compound; symmetry; case; method; remark; result
orthorhombic VZr₃CN₃; Amm2; -; MACE-MPA-0 (machine-learned potential); -; lowest optical phonon frequency at Γ (imaginary shown as negative) 87.37 1/cm
cubic In₄Pt; Im-3m; -; LDA; -; lowest optical phonon frequency at Γ (imaginary shown as negative) -39.68 1/cm
hexagonal Co₆MoW; P-6m2; -0.8% equibiaxial strain in (11-20); GGA-PBE; -; "a-axis length 5.080 Å; lattice parameter c 4.055 Å; calculated density 11.53 g/cm³; mean nearest-neighbor separation 2.484 Å; distance from cobalt to the closest atom in its first coordination shell 2.462 Å; distance from cobalt to the furthest atom in its first coordination sphere 2.650 Å"
rhombohedral HgCsAs₃O₆; R3; +2% equibiaxial strain in (0001); GGA-PBEsol; -; "reciprocal of the direction-averaged inverse hole effective mass 0.933 mₑ; ΔE vs. the undeformed cell 1.748 meV/atom; average in-plane normal stress (+ tensile, − compressive) 0.856 GPa"
cubic Pb₃La; Pm-3m; using the LaSn₃ cell parameters; AM05; -; lowest optical phonon frequency at Γ (imaginary shown as negative) 73.02 1/cm
rhombohedral Ga₃LaB₄O₁₂; R32; -; SevenNet-l3i5 (machine-learned potential); -; B0 163 GPa
Li2HfWO6; P4/m; -; WC; doubtful: it includes the strain energy of another functional's geometry; heat of formation -2.51 eV atom⁻¹
orthorhombic ZrAs₂; Pnma; -; rSCAN; -; density of states within about 0.4 eV of the Fermi energy 0.161 states/eV per atom
orthorhombic SnSi₄Ge₅; Imm2; -; GGA-PBEsol; -; heat of formation 0.04 eV atom⁻¹
tetragonal NiCoRuSi₆; I4mm; -; PET-OMat-S (machine-learned potential); -; "elastic constant C44 65.79 GPa; isotropic Poisson ratio (VRH) 0.362; polycrystalline longitudinal elastic wave velocity vl 6.366 km/s; speed of sound (shear waves, polycrystal) 2.961 km/s; θD^el 413.9 K"
VTe₂; -; 2D form; GGA-PBE; doubtful; a-axis length 3.596 Å
hexagonal Sn₂Ba₂Se₃Te₃; P-6m2; at 2 GPa; GGA-PBE; doubtful; density of states within about 0.2 eV of the Fermi energy 0.359 states/eV per atom
monoclinic ZnMgGe₂O₄; Pm; -; GGA-PBE; -; electron effective mass m* 0.93 mₑ
rhombohedral CuIr; R-3m; -; revTPSS; -; "density of states within about 0.2 eV of the Fermi energy 1.168 states/eV per atom; average electron speed at the Fermi level 3.713 10⁵ m/s"
hexagonal WV₄TaC₆; P-6; +0.8% equibiaxial strain in (0001); GGA-PBEsol; -; volume 9.8 A^3/atom
rhombohedral NiCo₂Ru₂Si₁₀; R3m; -; r²SCAN; -; volume 13.5 A^3/atom